Q: What does DFT-r2SCAN give for As₄Co₂La₂NiPt in C222, no. 21 (remark: doubtful: the cell and its end members may not have kept one structure)?
A: The formation energy referenced to the I4̄m2 phases of LaCoNiAs₂ and LaCoPtAs₂ is -3.647 meV/atom.